Compound, Space group, Functional, Minimum distance from Sb to any other atom [Å]
monoclinic SbSe2, "C2/m, No. 12", r²SCAN+D3(BJ), 2.599